DFT-r2SCAN predicts that Gd3SbO7 (space group Cmcm, No. 63) (face: (1 1 0), rich: O) has an E_surf of the energetically preferred (110) termination in the O-rich limit of 1.06 J/m^2.